DFT results

crystal & space group & method & volume per atom [Å3/atom] \\
\hline
RhSbSe4 & C2/m, no. 12 & r²SCAN+D3(BJ) & 23.5 \\
TeP2O6F2 & P-3, no. 147 & rev-vdW-DF2 & 14.4 \\
BeGeP2 & Fdd2, no. 43 & HSE06 & 17.3 \\
TaNb2Mo8 & C2/m & r2SCAN & 16.2 \\
half-Heusler ZrNiGe & - & LDA & 15.9 \\
silver astatide & F-43m, no. 216 & r²SCAN+D3(BJ) & 37.7 \\
Ti3Cu2 & I4/mmm & PET-MAD-S 1.6 (machine-learned potential) & 14.8 \\
Mg6AgGa & Fmmm, no. 69 & PBEsol & 20.4 \\